{"formula": "Hf₂InN", "sg": "No. 166", "xc": "PBEsol", "remark": "without LO-TO splitting", "highest zone-center phonon frequency [cm⁻¹]": 542}
{"formula": "D019 WCo₃", "sg": "No. 194", "case": "under biaxial strain of -3% in the (0001) plane", "xc": "EAM (force field)", "remark": "without LO-TO splitting", "highest zone-center phonon frequency [cm⁻¹]": 329}
{"formula": "fergusonite LuNbO₄", "case": "under biaxial strain of +1% in the (001) plane", "xc": "r2SCAN", "remark": "without LO-TO splitting", "highest zone-center phonon frequency [cm⁻¹]": 806}
{"formula": "Ni2AgCuIn2", "sg": "P3m1", "xc": "r2SCAN", "remark": "without LO-TO splitting", "highest zone-center phonon frequency [cm⁻¹]": 207}
{"formula": "Co₂SbAsTe₂", "sg": "No. 4", "xc": "HSE06", "remark": "without LO-TO splitting", "highest zone-center phonon frequency [cm⁻¹]": 294}
{"formula": "Ba2Y2AgAuSe2Te4", "sg": "Amm2", "xc": "PBEsol", "remark": "without LO-TO splitting", "highest zone-center phonon frequency [cm⁻¹]": 170}
{"formula": "Nb₂Pt", "sg": "No. 140", "case": "at p = 3 GPa", "xc": "PET-MAD-S 1.6 (machine-learned potential)", "remark": "without LO-TO splitting", "highest zone-center phonon frequency [cm⁻¹]": 271}
{"formula": "In₆N₃PAs₂", "sg": "No. 157", "case": "at p = 2 GPa", "xc": "PBEsol", "remark": "without LO-TO splitting", "highest zone-center phonon frequency [cm⁻¹]": 501}
{"formula": "Ta2TiNb3", "sg": "R-3m", "case": "on the lattice of Ta2Nb3V", "xc": "HSE06", "remark": "without LO-TO splitting", "highest zone-center phonon frequency [cm⁻¹]": 372}
{"formula": "CuCdGaS3", "sg": "Cm", "case": "-3% biaxial strain in the (001) plane", "xc": "PBEsol", "remark": "without LO-TO splitting", "highest zone-center phonon frequency [cm⁻¹]": 376}
{"formula": "In₄GeSb₂S", "sg": "No. 121", "xc": "r2SCAN", "remark": "without LO-TO splitting", "highest zone-center phonon frequency [cm⁻¹]": 216}
{"formula": "InAl3Ga3P4Sb3", "sg": "Cm", "case": "+3% biaxial strain in the (001) plane, other dimensions held", "xc": "PBEsol", "remark": "without LO-TO splitting", "highest zone-center phonon frequency [cm⁻¹]": 384}
{"formula": "ordered Ge₀.₅SiSn₀.₅C", "sg": "No. 119", "xc": "r2SCAN", "remark": "without LO-TO splitting", "highest zone-center phonon frequency [cm⁻¹]": 637}
{"formula": "SnSiS4", "sg": "I-4", "xc": "PBEsol", "remark": "without LO-TO splitting", "highest zone-center phonon frequency [cm⁻¹]": 524}
{"formula": "V₃Zn₆Al₂Ga", "sg": "No. 12", "xc": "PET-OMAD-S (machine-learned potential)", "remark": "without LO-TO splitting", "highest zone-center phonon frequency [cm⁻¹]": 345}
{"formula": "Tl₂VF₆", "sg": "No. 225", "xc": "MACE-MPA-0 (machine-learned potential)", "remark": "without LO-TO splitting", "highest zone-center phonon frequency [cm⁻¹]": 578}
{"formula": "V5Pd", "sg": "Cmmm", "case": "at 3 GPa", "xc": "HSE06", "remark": "without LO-TO splitting", "highest zone-center phonon frequency [cm⁻¹]": 312}
{"formula": "ordered In₀.₅Ga₀.₂₅Al₀.₂₅Sb", "sg": "No. 115", "xc": "PBEsol", "remark": "without LO-TO splitting", "highest zone-center phonon frequency [cm⁻¹]": 308}
{"formula": "BaMnGa₂Ge", "sg": "No. 123", "case": "under biaxial strain of +1.2% in the (100) plane", "xc": "MACE-MPA-0 (machine-learned potential)", "remark": "without LO-TO splitting", "highest zone-center phonon frequency [cm⁻¹]": 254}
{"formula": "VNbMo4", "sg": "P-3m1", "xc": "PET-OMat-S (machine-learned potential)", "remark": "without LO-TO splitting", "highest zone-center phonon frequency [cm⁻¹]": 279}
{"formula": "Sc2Zr2CoNiZn2", "sg": "I4mm", "case": "at 4 GPa", "xc": "PET-OMat-S (machine-learned potential)", "remark": "without LO-TO splitting", "highest zone-center phonon frequency [cm⁻¹]": 260}
{"formula": "CaYCuSi", "sg": "No. 216", "xc": "HSEsol", "remark": "without LO-TO splitting", "highest zone-center phonon frequency [cm⁻¹]": 257}
{"formula": "Ta₂Nb₅", "sg": "No. 166", "xc": "PBEsol", "remark": "without LO-TO splitting", "highest zone-center phonon frequency [cm⁻¹]": 204}
{"formula": "Ca₃NbSn₂O₉", "sg": "No. 164", "xc": "PBEsol", "remark": "without LO-TO splitting", "highest zone-center phonon frequency [cm⁻¹]": 817}